First-principles data

formula, space group, method, shear modulus G [GPa], modulus of elasticity [GPa]
ZrCoSi, Pnma, r²SCAN, 96, 241